Simulation summary

compound	space group	system	method	remark	result
a free-standing (001) film of 4 cation layers cut from non-polar orthorhombic (Pbcn) Hf0.5Zr0.5O2	-	indexed on a 5.0 × 5.7 × 5.2 Å cell, Hf and Zr in alternate planes, bare	r2SCAN+rVV10	not checked against measurements	effective coordination number in cation layer 1 from the surface, averaged over both faces 4.55; effective coordination number in cation layer 2 from the surface, averaged over both faces 5.8
gaseous MoBr2(CO)3⁺	-	doublet, cation of: dibromotricarbonylmolybdenum	PBE0-D3(BJ)//ωB97X-D3(BJ)	-	electronic energy of the quartet relative to the doublet 0.36 eV
gas-phase electron-impact dissociative ionization AsH₂ + e⁻ → H⁺ + AsH + 2e⁻	-	-	B2GP-PLYP-D3(BJ)//ωB97X-D3(BJ)	not checked against measurements	thermochemical reaction threshold ΔE(0 K) 16.43 eV
clean Ru(0001)	-	reaction WCl5 → WCl3* + Cl* + Cl* (in which further bonds part too), 1.01 nm² cell, gas at 10 Pa	transition-state theory on optB88-vdW//r2SCAN+rVV10	r2SCAN+rVV10 missed its lab check on sticking probabilities; other bonds change too	decadic logarithm of the reverse reaction rate constant, k in s⁻¹, at 250 °C 4.6
α-quartz SiO2(0001) with 9.7 geminal silanols per nm²	-	reaction O-H* + HfCl4 → O-HfCl3* + HCl (first ligand exchange), 1.44 nm² cell	rev-vdW-DF2//r2SCAN+rVV10	r2SCAN+rVV10 missed its lab check on barriers; a higher saddle may lie on the way	activation barrier from the adsorbed state 0.63 eV; transition-state energy relative to the separated reactants -0.20 eV; E_a,rev (from adsorbed products) 0.28 eV; overall barrier height, largest energy difference between any state and a later, higher one, counting desorption 0.66 eV
amorphous TiO₂ surface with an OH density of 4.1 nm⁻²	-	reaction C2H3O2* + H2O → AcOH + OH* at a full inhibitor layer of acetic acid (bound by AcOH + OH* → C2H3O2* + H2O; 4.1 per nm²), 1.46 nm² cell, gas at 10 Pa	transition-state theory on rev-vdW-DF2//r2SCAN+rVV10	r2SCAN+rVV10 missed its lab check on layers' densities and losses; includes a rearrangement of the surface; one patch of a glass that a learned potential made; the loss may only thin the layer	log10(r_net / s⁻¹) per site at 150 °C, competing reactions neglected 1.0; log10(r_net / s⁻¹) per site at 250 °C, competing reactions neglected 2.0; log10(r_net / s⁻¹) per site at 350 °C, competing reactions neglected 2.7; log10(r_net / s⁻¹) per site at 450 °C, competing reactions neglected 3.2
H at an interstitial site in amorphous In-Ga-Zn oxide (In:Ga:Zn = 2:2:1 at. ratio)	-	168-atom sample no. 8, Fermi level at the conduction band minimum, against ½H2	HSE06 (relaxed in HSE06)	a learned potential made the glass; the activation energy is too high, to judge by measurements	formation plus migration energy for long-range diffusion, from the lowest-energy site, charge state +1 0.41 eV
[Co(OH)₂(H₂O)₄]⁺ dissolved in water	-	octahedral, singlet	ωB97M-V/SMD//B3LYP-D4 with 12 explicit outer waters	-	mean total intrinsic atomic orbital (IAO) charge of the outer-shell waters 0.24 e
CrB-type YSi	-	-	r2SCAN	not checked against measurements	areal ballistic conductance for transport normal to the (111) plane 0.518 ×10¹⁵ S/m²; mean ballistic G/A, averaged over all planes 0.422 ×10¹⁵ S/m²
Br⁻ + Sc channel in DEA to gaseous ScBr	-	-	B2GP-PLYP-D3(BJ)//ωB97X-D3(BJ)	not checked against measurements; a ground state's spin is unsure	thermochemical reaction threshold ΔE(0 K) 0.58 eV
alpha-Al₂O₃	R3̄c	As substituting for Al (As_Al), charge -3, spin 1/2, about C1 symmetry, nucleus: Al with 6 O at 1.83 to 1.98 Å, 4.56 Å from the atom with the most spin	r2SCAN on HSE06 geometries	this charge is never the stable one; the isotropic part lacks core polarization	²⁷Al Fermi contact coupling A_iso 25.1 MHz; axial hyperfine coupling constant b of ²⁷Al with A∥ = a + 2b 1.35 MHz
surface-hydroxylated m-HfO₂(1̄11) (2.3 OH_t and 2.3 OH_br per nm²)	-	N atom (in C6H15HfN2; bonded to 2 C and Hf, and to Hf of the surface; N-C 1.46 to 1.49 Å, N-Hf 2.15 Å, N-surface Hf 2.27 Å) of the adsorbed product of the step O-Hf(NEtMe)3* → O-Hf(NEtMe)(NMeCHMe)* + HNEtMe (earlier: Hf(NEtMe)4 binds at O-H and loses NEtMe as HNEtMe), coverage 0.76 per nm²	r2SCAN+rVV10	the product may have lower forms	height above the topmost non-hydrogen atom of the adsorbate-free surface 0.5 Å